- CoFeGaZr (#216): r²SCAN volume 14.2 Å³ per atom
- AlGaTaZn (#119): r²SCAN volume 15.4 Å³ per atom
- Ni15Sr2Zn2 (#166): r²SCAN volume 13.1 Å³ per atom
- RbPuF4 (Pnma): r²SCAN volume 16.2 Å³ per atom